[harmonic transition-state theory on r2SCAN+rVV10//rev-vdW-DF2] reaction MoH(Cp)* → Mo(Cp)* + H* on Mo(110) (remark: the same calculation in rev-vdW-DF2 missed its lab check on barriers): log10 of the forward rate constant in s⁻¹ (200 °C) = 9.7, log10 of the forward rate constant in s⁻¹ (300 °C) = 10.3, log10 of the forward rate constant in s⁻¹ (400 °C) = 10.7, log10 of the backward rate constant in s⁻¹ (300 °C, per site at unit coverages) = 10.7
[harmonic transition-state theory on rev-vdW-DF2] reaction CH3C(CH2)C(CH3)CH2O* + O* → CH3C(CH2)C(CH3)CHO* + OH* on the Ru(10-15) surface (remark: this method missed its lab check on barriers): log10 of the forward rate constant in s⁻¹ (200 °C, per site at unit coverages) = -4.6, log10 of the forward rate constant in s⁻¹ (300 °C, per site at unit coverages) = -1.6, log10 of the forward rate constant in s⁻¹ (400 °C, per site at unit coverages) = 0.6, log10 of the backward rate constant in s⁻¹ (300 °C, per site at unit coverages) = -5.5